First-principles data

r2SCAN molecular dynamics gives the recoil ejection of H from the surface of H-covered Si(110) with one H adsorbed on each first-layer Si atom (kick along the outward normal to the H atom, which has 1 H-Si bond to the surface and is outermost, 1.25 nm² cell at 0 K, one trajectory after a recoil of 3.803 eV) a H kinetic energy perpendicular to the surface at 2.09 fs of 2.84 eV, a H kinetic energy perpendicular to the surface at 4.69 fs of 1.46 eV, a H kinetic energy perpendicular to the surface at 8.37 fs of 0.65 eV and a H kinetic energy perpendicular to the surface at 13.33 fs of 0.33 eV.